Simulation summary

With ωB97M-V/SMD//B3LYP-D4, we obtain for the aqueous cleavage of the Si-O bond of Si(OSiH3)F2-OSiH3 (a cluster model of SiO2) by two HF (3 further explicit waters, etchant at 1 mol/L, its parts already together, associative path) (remark: this method missed its lab check; the change with temperature is unreliable) a Gibbs energy of activation at 80 °C taken as the largest increase from the reactants or any preceding minimum of 58.6 kJ/mol and a log10(k_Eyring/s⁻¹) per bond at 80 °C with 1 mol/L pre-associated etchant of 4.2.
With ωB97M-V/SMD//B3LYP-D4, we obtain for the hydrolysis of the Si–C bond in Si(OH)₃-CH₂SiH₃ (a cluster model of SiC or SiCO) by water in aqueous solution (2 further explicit waters, in pure water, direct path with no adduct) (remark: this method missed its lab check; the change with temperature is unreliable) a Gibbs energy of activation at 80 °C taken as the largest increase from the reactants or any preceding minimum of 201.6 kJ/mol, a log10 of the Eyring rate constant per bond (s⁻¹) in pure water at 80 °C of -17.0, a Gibbs energy of activation at 160 °C taken as the largest increase from the reactants or any preceding minimum of 216.5 kJ/mol and a log10 of the Eyring rate constant per bond (s⁻¹) in pure water at 160 °C of -13.2.
Calculations on the aqueous cleavage of the Si-Si bond of Si(SiH3)2(OH)-SiH3 (a cluster model of silicon) by HF2⁻ (6 further explicit waters, etchant at 1 mol/L, associative path) with ωB97M-V/SMD//B3LYP-D4 (remark: this method missed its lab check; the change with temperature is unreliable) yield a Gibbs energy of activation at 80 °C taken as the largest increase from the reactants or any preceding minimum of 94.3 kJ/mol and a decadic logarithm of the Eyring–Polanyi rate per bond in s⁻¹ at 80 °C with etchant at 1 mol dm⁻³ of -1.1.
With ωB97M-V/SMD//B3LYP-D4, we obtain for the oxidative attack of peracetic acid on the Si–Sn bond of Si(OH)₃–SnH₃ (a cluster mimicking SiGeSn) in aqueous medium (3 further explicit waters, etchant at 1 mol/L, multistep oxidation) (remark: this method missed its lab check; the change with temperature is unreliable) a Gibbs energy of activation at 80 °C taken as the largest increase from the reactants or any preceding minimum of 73.8 kJ/mol and a decadic logarithm of the Eyring–Polanyi rate per bond in s⁻¹ at 80 °C with etchant at 1 mol dm⁻³ of 1.9.
Calculations on Si–N bond cleavage in Si(NHSiH₃)₃-NH₂ (a silicon nitride cluster model) by HF₂⁻ with NH₄⁺ in aqueous solution (3 further explicit waters, etchant at 1 mol/L, its parts already together, associative path) with ωB97M-V/SMD//B3LYP-D4 (remark: this method missed its lab check; the change with temperature is unreliable; ωB97M-V's Si-N barriers are far below those from measured etch rates) yield a Gibbs energy of activation at 80 °C taken as the largest increase from the reactants or any preceding minimum of 43.1 kJ/mol and a log10(k_Eyring/s⁻¹) per bond at 80 °C with 1 mol/L pre-associated etchant of 6.5.
With ωB97M-V/SMD//B3LYP-D4, we obtain for the aqueous cleavage of the Si-C bond of Si(OH)3-CH2SiH3 (a cluster model of SiC or SiCO) by two HF (3 further explicit waters, etchant at 1 mol/L, its parts already together, associative path) (remark: this method missed its lab check; the change with temperature is unreliable) a Gibbs energy of activation at 80 °C taken as the largest increase from the reactants or any preceding minimum of 176.6 kJ/mol and a log10(k_Eyring/s⁻¹) per bond at 80 °C with 1 mol/L pre-associated etchant of -13.3.
Calculations on the wet-etch reaction in which aqueous HF₂⁻ breaks the Si-Si bond of silicon modeled as a SiH₂(OH)-Si(OH)₃ cluster (3 further explicit waters, etchant at 1 mol/L, associative path) with ωB97M-V/SMD//B3LYP-D4 (remark: this method missed its lab check; the change with temperature is unreliable; B3LYP-D4 and ωB97M-V disagree, so the saddle may be misplaced) yield a Gibbs energy of activation at 80 °C taken as the largest increase from the reactants or any preceding minimum of 84.4 kJ/mol and a decadic logarithm of the Eyring–Polanyi rate per bond in s⁻¹ at 80 °C with etchant at 1 mol dm⁻³ of 0.4.
Calculations on HF₂⁻-induced splitting of Si(GeH₃)(OH)₂-GeH₃ (SiGe model cluster) at its Si–Ge bond under aqueous conditions (3 further explicit waters, etchant at 1 mol/L, associative path) with ωB97M-V/SMD//B3LYP-D4 (remark: this method missed its lab check; the change with temperature is unreliable; ωB97M-V's barriers for Ge and SiGe are far above those from measured etch rates) yield a Gibbs energy of activation at 80 °C taken as the largest increase from the reactants or any preceding minimum of 62.3 kJ/mol and a decadic logarithm of the Eyring–Polanyi rate per bond in s⁻¹ at 80 °C with etchant at 1 mol dm⁻³ of 3.7.
Calculations on the aqueous cleavage of the Si-N bond of Si(OH)3-NH2 (a cluster model of silicon nitride) by water (helped by F⁻) (3 further explicit waters, etchant at 1 mol/L, associative path) with ωB97M-V/SMD//B3LYP-D4 (remark: this method missed its lab check; the change with temperature is unreliable; a lower path may exist; ωB97M-V's Si-N barriers are far below those from measured etch rates) yield a Gibbs energy of activation at 80 °C taken as the largest increase from the reactants or any preceding minimum of 68.6 kJ/mol and a decadic logarithm of the Eyring–Polanyi rate per bond in s⁻¹ at 80 °C with etchant at 1 mol dm⁻³ of 2.7.
Calculations on the aqueous cleavage of the Si-O bond of Si(OH)2(O⁻)-OSiH3 (a cluster model of SiO2 in an alkali) by F⁻ (3 further explicit waters, etchant at 1 mol/L, associative path) with ωB97M-V/SMD//B3LYP-D4 (remark: this method missed its lab check; the change with temperature is unreliable; continuum solvation is poor at so high a charge) yield a Gibbs energy of activation at 80 °C taken as the largest increase from the reactants or any preceding minimum of 68.5 kJ/mol and a decadic logarithm of the Eyring–Polanyi rate per bond in s⁻¹ at 80 °C with etchant at 1 mol dm⁻³ of 2.7.
With ωB97M-V/SMD//B3LYP-D4, we obtain for the reaction in which HF₂⁻ cleaves the Zr–N bond of ZrF₃-NHZr(OH)₃, a model fragment of an oxidised zirconium nitride surface, in an aqueous medium (3 further explicit waters, etchant at 1 mol/L, a path on which the metal first binds the new group) (remark: this method missed its lab check; the change with temperature is unreliable; another path, with a much lower barrier, may be taken instead; the metal has fewer neighbors than in many solids, so may react far more easily than its film; the metal may hold too few waters; ωB97M-V's barriers on metals are below measured ones; forms with a further bridge, which can be much lower, were left out) a Gibbs energy of activation at 80 °C taken as the largest increase from the reactants or any preceding minimum of 84.4 kJ/mol and a decadic logarithm of the Eyring–Polanyi rate per bond in s⁻¹ at 80 °C with etchant at 1 mol dm⁻³ of 0.4.
Calculations on the acid hydrolysis of the Si–Si bond in the silicon cluster model SiH(SiH₃)₂-SiH₃ by H₃O⁺ in aqueous solution (3 further explicit waters, etchant at 1 mol/L, direct path with no adduct) with ωB97M-V/SMD//B3LYP-D4 (remark: this method missed its lab check; the change with temperature is unreliable; probably too high, as the hydronium must stay beside the bond) yield a Gibbs energy of activation at 80 °C taken as the largest increase from the reactants or any preceding minimum of 201.5 kJ/mol, a decadic logarithm of the Eyring–Polanyi rate per bond in s⁻¹ at 80 °C with etchant at 1 mol dm⁻³ of -16.9, a Gibbs energy of activation at 160 °C taken as the largest increase from the reactants or any preceding minimum of 217.4 kJ/mol and a decadic logarithm of the Eyring–Polanyi rate per bond in s⁻¹ at 160 °C with etchant at 1 mol dm⁻³ of -13.3.
Calculations on the aqueous cleavage of the Si-N bond of Si(OH)3-NHSiH3 (a cluster model of silicon nitride) by HF with HCl (3 further explicit waters, etchant at 1 mol/L, its parts already together, associative path) with ωB97M-V/SMD//B3LYP-D4 (remark: this method missed its lab check; the change with temperature is unreliable; ωB97M-V's Si-N barriers are far below those from measured etch rates) yield a Gibbs energy of activation at 80 °C taken as the largest increase from the reactants or any preceding minimum of 31.9 kJ/mol and a log10(k_Eyring/s⁻¹) per bond at 80 °C with 1 mol/L pre-associated etchant of 8.2.
Calculations on the aqueous cleavage of the In-O bond of In(OH)F(H2O)-OIn(OH)2(H2O) (a cluster model of In2O3) by HF with H3O⁺ (3 further explicit waters, etchant at 1 mol/L, its parts already together, a path on which the metal first binds the new group) with ωB97M-V/SMD//B3LYP-D4 (remark: this method missed its lab check; the change with temperature is unreliable; the metal has fewer neighbors than in many solids, so may react far more easily than its film; the metal may hold too few waters; ωB97M-V's barriers on metals are below measured ones; forms with a further bridge, which can be much lower, were left out) yield a Gibbs energy of activation at 80 °C taken as the largest increase from the reactants or any preceding minimum of 49.4 kJ/mol and a log10(k_Eyring/s⁻¹) per bond at 80 °C with 1 mol/L pre-associated etchant of 5.6.
Calculations on the oxidative attack of peracetic acid on the Si–Sn bond of SiH₂(OH)–SnH₃ (a cluster mimicking SiGeSn) in aqueous medium (3 further explicit waters, etchant at 1 mol/L, multistep oxidation) with ωB97M-V/SMD//B3LYP-D4 (remark: this method missed its lab check; the change with temperature is unreliable) yield a Gibbs energy of activation at 80 °C taken as the largest increase from the reactants or any preceding minimum of 83.8 kJ/mol and a decadic logarithm of the Eyring–Polanyi rate per bond in s⁻¹ at 80 °C with etchant at 1 mol dm⁻³ of 0.5.
Calculations on the aqueous cleavage of the Si-Si bond of Si(OSiH3)2(SiH3)-SiH3 (a cluster model of silicon under its native oxide) by HF (3 further explicit waters, etchant at 1 mol/L, associative path) with ωB97M-V/SMD//B3LYP-D4 (remark: this method missed its lab check; the change with temperature is unreliable) yield a Gibbs energy of activation at 80 °C taken as the largest increase from the reactants or any preceding minimum of 86.6 kJ/mol and a decadic logarithm of the Eyring–Polanyi rate per bond in s⁻¹ at 80 °C with etchant at 1 mol dm⁻³ of 0.1.
Calculations on Si–F bond scission by OH⁻(aq) in the Si(SiH₃)₃–F cluster representing a halogen-etched Si surface (3 further explicit waters, etchant at 1 mol/L, associative path) with ωB97M-V/SMD//B3LYP-D4 (remark: this method missed its lab check; the change with temperature is unreliable; rough, as its top isn't a saddle) yield a Gibbs energy of activation at 80 °C taken as the largest increase from the reactants or any preceding minimum of 29.0 kJ/mol and a decadic logarithm of the Eyring–Polanyi rate per bond in s⁻¹ at 80 °C with etchant at 1 mol dm⁻³ of 8.6.
Calculations on the aqueous cleavage of the Si-O bond of Si(CH(CH3)2)(OH)2-OSiH3 (a cluster model of a low-k film or a silane's monolayer) by HF2⁻ (3 further explicit waters, etchant at 1 mol/L, associative path) with ωB97M-V/SMD//B3LYP-D4 (remark: this method missed its lab check; the change with temperature is unreliable) yield a Gibbs energy of activation at 80 °C taken as the largest increase from the reactants or any preceding minimum of 74.5 kJ/mol and a decadic logarithm of the Eyring–Polanyi rate per bond in s⁻¹ at 80 °C with etchant at 1 mol dm⁻³ of 1.9.
With ωB97M-V/SMD//B3LYP-D4, we obtain for aqueous-phase rupture of the Si–O linkage in SiF₃-OSiH₃, a cluster mimicking SiO₂, by OH⁻ in the presence of N(CH₃)₄⁺ (3 further explicit waters, etchant at 1 mol/L, its parts already together, associative path) (remark: this method missed its lab check; the change with temperature is unreliable) a Gibbs energy of activation at 80 °C taken as the largest increase from the reactants or any preceding minimum of 74.2 kJ/mol and a log10(k_Eyring/s⁻¹) per bond at 80 °C with 1 mol/L pre-associated etchant of 1.9.
With ωB97M-V/SMD//B3LYP-D4, we obtain for the aqueous cleavage of the Y-O bond of YCl2(H2O)-OY(OH)2(H2O) (a cluster model of Y2O3) by H3PO4 (3 further explicit waters, etchant at 1 mol/L, a path on which the metal first binds the new group) (remark: this method missed its lab check; the change with temperature is unreliable; the metal has fewer neighbors than in many solids, so may react far more easily than its film; the metal may hold too few waters; ωB97M-V's barriers on metals are below measured ones; forms with a further bridge, which can be much lower, were left out) a Gibbs energy of activation at 80 °C taken as the largest increase from the reactants or any preceding minimum of 48.7 kJ/mol, a decadic logarithm of the Eyring–Polanyi rate per bond in s⁻¹ at 80 °C with etchant at 1 mol dm⁻³ of 5.7, a Gibbs energy of activation at 160 °C taken as the largest increase from the reactants or any preceding minimum of 49.5 kJ/mol and a decadic logarithm of the Eyring–Polanyi rate per bond in s⁻¹ at 160 °C with etchant at 1 mol dm⁻³ of 7.0.
Calculations on the aqueous oxidation of the Si-Ge bond of SiH2(OH)-GeH3 (a cluster model of SiGe) by peracetic acid (3 further explicit waters, etchant at 1 mol/L, multistep oxidation) with ωB97M-V/SMD//B3LYP-D4 (remark: this method missed its lab check; the change with temperature is unreliable; ωB97M-V's barriers for Ge and SiGe are far above those from measured etch rates) yield a Gibbs energy of activation at 80 °C taken as the largest increase from the reactants or any preceding minimum of 90.6 kJ/mol and a decadic logarithm of the Eyring–Polanyi rate per bond in s⁻¹ at 80 °C with etchant at 1 mol dm⁻³ of -0.5.
With ωB97M-V/SMD//B3LYP-D4, we obtain for hydrolysis of SiH₂(GeH₃)–GeH₃ (a cluster mimicking SiGe) at the Si–Ge bond promoted by H₃PO₄(aq) (3 further explicit waters, etchant at 1 mol/L, direct path with no adduct) (remark: this method missed its lab check; the change with temperature is unreliable; ωB97M-V's barriers for Ge and SiGe are far above those from measured etch rates) a Gibbs energy of activation at 80 °C taken as the largest increase from the reactants or any preceding minimum of 143.6 kJ/mol, a decadic logarithm of the Eyring–Polanyi rate per bond in s⁻¹ at 80 °C with etchant at 1 mol dm⁻³ of -8.4, a Gibbs energy of activation at 160 °C taken as the largest increase from the reactants or any preceding minimum of 158.9 kJ/mol and a decadic logarithm of the Eyring–Polanyi rate per bond in s⁻¹ at 160 °C with etchant at 1 mol dm⁻³ of -6.2.
With ωB97M-V/SMD//B3LYP-D4, we obtain for the aqueous cleavage of the Si-O bond of Si(OH)3-OPO(OH)2 (a cluster model of phosphosilicate glass) by acid hydrolysis with H3O⁺ (3 further explicit waters, etchant at 1 mol/L, associative path) (remark: this method missed its lab check; the change with temperature is unreliable; probably too high, as the hydronium must stay beside the bond) a Gibbs energy of activation at 80 °C taken as the largest increase from the reactants or any preceding minimum of 72.2 kJ/mol, a decadic logarithm of the Eyring–Polanyi rate per bond in s⁻¹ at 80 °C with etchant at 1 mol dm⁻³ of 2.2, a Gibbs energy of activation at 160 °C taken as the largest increase from the reactants or any preceding minimum of 91.1 kJ/mol and a decadic logarithm of the Eyring–Polanyi rate per bond in s⁻¹ at 160 °C with etchant at 1 mol dm⁻³ of 2.0.
Calculations on Si–N bond cleavage in the silicon nitride cluster model Si(OH)₃-NHSiH₃ by two HF molecules in aqueous solution (3 further explicit waters, etchant at 1 mol/L, its parts already together, associative path) with ωB97M-V/SMD//B3LYP-D4 (remark: this method missed its lab check; the change with temperature is unreliable; ωB97M-V's Si-N barriers are far below those from measured etch rates) yield a Gibbs energy of activation at 80 °C taken as the largest increase from the reactants or any preceding minimum of 43.3 kJ/mol and a log10(k_Eyring/s⁻¹) per bond at 80 °C with 1 mol/L pre-associated etchant of 6.5.
With ωB97M-V/SMD//B3LYP-D4, we obtain for the aqueous cleavage of the Si-N bond of Si(NH2)2F-NHSiH3 (a cluster model of silicon nitride) by HF2⁻ with NH4⁺ (3 further explicit waters, etchant at 1 mol/L, its parts already together, associative path) (remark: this method missed its lab check; the change with temperature is unreliable; probably overstates the barrier, as another protonated group would leave first; another path, with a much lower barrier, may be taken instead; ωB97M-V's Si-N barriers are far below those from measured etch rates) a Gibbs energy of activation at 80 °C taken as the largest increase from the reactants or any preceding minimum of 57.7 kJ/mol and a log10(k_Eyring/s⁻¹) per bond at 80 °C with 1 mol/L pre-associated etchant of 4.3.
Calculations on the aqueous cleavage of the Ge-Ge bond of GeH2(GeH3)-GeH3 (a cluster model of germanium) by H2F3⁻ (3 further explicit waters, etchant at 1 mol/L, direct path with no adduct) with ωB97M-V/SMD//B3LYP-D4 (remark: this method missed its lab check; the change with temperature is unreliable; ωB97M-V's barriers for Ge and SiGe are far above those from measured etch rates) yield a Gibbs energy of activation at 80 °C taken as the largest increase from the reactants or any preceding minimum of 157.3 kJ/mol and a decadic logarithm of the Eyring–Polanyi rate per bond in s⁻¹ at 80 °C with etchant at 1 mol dm⁻³ of -10.4.
With ωB97M-V/SMD//B3LYP-D4, we obtain for the wet-etch step in which aqueous OH⁻ breaks the Si(OH)-Si bond at a Si(111)-like corner of the H-capped Si10 cage (3 further explicit waters, etchant at 1 mol/L, direct path with no adduct) (remark: this method missed its lab check; the change with temperature is unreliable; a lower path may exist) a Gibbs energy of activation at 80 °C taken as the largest increase from the reactants or any preceding minimum of 82.5 kJ/mol and a decadic logarithm of the Eyring–Polanyi rate per bond in s⁻¹ at 80 °C with etchant at 1 mol dm⁻³ of 0.7.
With ωB97M-V/SMD//B3LYP-D4, we obtain for the aqueous oxidation of the Si-H bond of SiH(SiH3)2-H (a cluster model of silicon) by H2O2 with F⁻ (3 further explicit waters, etchant at 1 mol/L, its parts already together, multistep oxidation) (remark: this method missed its lab check; the change with temperature is unreliable) a Gibbs energy of activation at 80 °C taken as the largest increase from the reactants or any preceding minimum of 133.3 kJ/mol and a log10(k_Eyring/s⁻¹) per bond at 80 °C with 1 mol/L pre-associated etchant of -6.9.
With ωB97M-V/SMD//B3LYP-D4, we obtain for the aqueous cleavage of the Si-N bond of Si(NH2)(OH)2-NHSiH3 (a cluster model of silicon nitride) by water (3 further explicit waters, in pure water, associative path) (remark: this method missed its lab check; the change with temperature is unreliable; ωB97M-V's Si-N barriers are far below those from measured etch rates) a Gibbs energy of activation at 80 °C taken as the largest increase from the reactants or any preceding minimum of 62.8 kJ/mol, a log10 of the Eyring rate constant per bond (s⁻¹) in pure water at 80 °C of 3.6, a Gibbs energy of activation at 160 °C taken as the largest increase from the reactants or any preceding minimum of 76.2 kJ/mol and a log10 of the Eyring rate constant per bond (s⁻¹) in pure water at 160 °C of 3.8.
With ωB97M-V/SMD//B3LYP-D4, we obtain for the aqueous cleavage of the Si-H bond of Si(OSiH3)3-H (a cluster model of silicon's native oxide) by acid hydrolysis with H3O⁺ (3 further explicit waters, etchant at 1 mol/L, associative path) (remark: this method missed its lab check; the change with temperature is unreliable; probably too high, as the hydronium must stay beside the bond) a Gibbs energy of activation at 80 °C taken as the largest increase from the reactants or any preceding minimum of 153.8 kJ/mol, a decadic logarithm of the Eyring–Polanyi rate per bond in s⁻¹ at 80 °C with etchant at 1 mol dm⁻³ of -9.9, a Gibbs energy of activation at 160 °C taken as the largest increase from the reactants or any preceding minimum of 171.9 kJ/mol and a decadic logarithm of the Eyring–Polanyi rate per bond in s⁻¹ at 160 °C with etchant at 1 mol dm⁻³ of -7.8.
Calculations on the aqueous reaction Si(OH)₃-NHSiH₃ + F⁻ (Si–N cleavage, SiN_x cluster model) (no further explicit waters, etchant at 1 mol/L, associative path) with ωB97M-V/SMD//B3LYP-D4 (remark: this method missed its lab check; the change with temperature is unreliable; with so few waters the separated reactants lie too high, so the etchant seems too reactive; ωB97M-V's Si-N barriers are far below those from measured etch rates) yield a Gibbs energy of activation at 80 °C taken as the largest increase from the reactants or any preceding minimum of 79.6 kJ/mol and a decadic logarithm of the Eyring–Polanyi rate per bond in s⁻¹ at 80 °C with etchant at 1 mol dm⁻³ of 1.1.
With ωB97M-V/SMD//B3LYP-D4, we obtain for the aqueous cleavage of the W-O bond of WO2(OH)-OWO2OH (a cluster model of WO3) by acid hydrolysis with H3O⁺ (3 further explicit waters, etchant at 1 mol/L, hydrolysis) (remark: this method missed its lab check; the change with temperature is unreliable; probably too high, as the hydronium must stay beside the bond; the metal has fewer neighbors than in many solids, so may react far more easily than its film; the metal may hold too few waters; ωB97M-V's barriers on metals are below measured ones; forms with a further bridge, which can be much lower, were left out) a Gibbs energy of activation at 80 °C taken as the largest increase from the reactants or any preceding minimum of 59.9 kJ/mol, a decadic logarithm of the Eyring–Polanyi rate per bond in s⁻¹ at 80 °C with etchant at 1 mol dm⁻³ of 4.0, a Gibbs energy of activation at 160 °C taken as the largest increase from the reactants or any preceding minimum of 78.6 kJ/mol and a decadic logarithm of the Eyring–Polanyi rate per bond in s⁻¹ at 160 °C with etchant at 1 mol dm⁻³ of 3.5.